Au1 In1 Pd1 Sn1 [No. 216] | r2SCAN+rVV10 | density of states within about 0.2 eV of the Fermi level 0.508 states/eV per atom | mean Fermi velocity 7.624 10⁵ m/s
Ir3 La1 [No. 166], +1.6% biaxial strain in the (0001) plane, other dimensions held | GGA-PBEsol | energy relative to the unstrained cell 13.05 meV/atom | mean in-plane stress, positive in tension 6.921 GPa
Ti2GeO6 [C222] | GW (G0W0 from PBEsol) | calculated smallest direct gap 6.201 eV
O6 Pb2 Sc1 V1 [No. 123] | GGA-PBE | calculated band gap 0.00 eV
LaBiAl2O6 [R32] | GGA-PBE | hole mass (harmonic mean over directions) 1.915 m_e
Cr4 Mg1 O8 [No. 216], spins ferromagnetic | GGA-PBEsol | calculated band gap 0.00 eV
Ca2CoO2Cl2 [I4/mmm] | GGA-PBEsol | net moment 0.32 μB per atom
2H-tin disulfide [No. 164], -1.2% biaxial strain in the (0001) plane | PBE+D3(BJ) | strain normal to the (0001) plane 1.016 %